PBE+D3(BJ) run on InGa7Se8 (space group P3m1, trigonal), ε_biax = -3% in the (0001) plane finished: energy relative to the unstrained cell = 15.94 meV/atom, mean in-plane stress, positive in tension = -3.549 GPa
DFT (PBEsol) run on Al2AsSb (space group R3m) finished: volume = 25.9 Å³/atom
HSE06@PBE run on SrHfSi3O9 (space group P-6c2, hexagonal) finished: calculated band gap = 6.59 eV
GLLB-SC run on Zn4SSeTe2 (space group Pm, monoclinic) finished: hole mass (harmonic mean over directions) = 0.231 m_e
PBE+D3 run on SnGe3 (space group R3m, rhombohedral) finished: density of states within about 0.2 eV of the Fermi level = 0.060 states/eV per atom
DFT (PBEsol) run on BiSb3S6, sheet finished: ionization energy = 5.85 eV
DFT (PBEsol) run on CdF2, 2D sheet finished: electron affinity = 4.87 eV
DFT (PBE) run on Cu3Au-type TiPt3 finished: Poisson's ratio (Hill average) = 0.298, longitudinal speed of sound in a polycrystal = 4.734 km/s, transverse speed of sound in a polycrystal = 2.539 km/s, elastic Debye temperature = 339.6 K